First-principles data

* Hf₅Ir₂Cu₃AlSn₄ (space group P1): DFT-r2SCAN shear modulus 74 GPa, Young's modulus 187 GPa
* Zr₈O₁₅ (space group Pmm2): DFT-r2SCAN shear modulus 64 GPa, Young's modulus 171 GPa
* Ta₇Nb₁₂N₂₀ (space group P6₃/mmc): DFT-r2SCAN shear modulus 206 GPa, Young's modulus 510 GPa
* VW₂ReO₁₂ (space group P-1): DFT-r2SCAN shear modulus 46 GPa, Young's modulus 100 GPa
* Ba3BeO3(O2) (space group P21): DFT-PBEsol shear modulus 23 GPa, Young's modulus 60 GPa
* Ga₂Al₂Ge₄TeSe₃ (space group R3m): r2SCAN+rVV10 shear modulus 23 GPa, Young's modulus 57 GPa
* Ca₂ZrO₃ (space group P6₃/mmc): DFT-r2SCAN shear modulus 105 GPa, Young's modulus 257 GPa
* In17RuMo2SbO36 (space group P1): DFT-r2SCAN shear modulus 60 GPa, Young's modulus 160 GPa
* LiMgZnBeScSe₅ (space group P1): DFT-r2SCAN shear modulus 30 GPa, Young's modulus 75 GPa
* Rb₅Ba₃WSb₃O₁₆ (space group P1): DFT-r2SCAN shear modulus 20 GPa, Young's modulus 52 GPa
* Co₂Ni (space group P-3m1): DFT-r2SCAN shear modulus 104 GPa, Young's modulus 270 GPa
* ZnO (zinc monoxide) (space group Immm): DFT-r2SCAN shear modulus 45 GPa, Young's modulus 124 GPa; vs measured: ZnO (P63mc): shear modulus = 44.2 GPa, Young's modulus = 120 GPa (303 K)
* NiTh(BO₃)₂ (space group R-3): r2SCAN+U shear modulus 51 GPa, Young's modulus 138 GPa
* In2Se3 (space group P21/c): r2SCAN+rVV10 shear modulus 14 GPa, Young's modulus 35 GPa
* RbPbBiF₆ (space group Cm): r2SCAN+U shear modulus 17 GPa, Young's modulus 45 GPa
* NaScTi2Se2S4 (space group C2/m): r2SCAN+rVV10 shear modulus 22 GPa, Young's modulus 55 GPa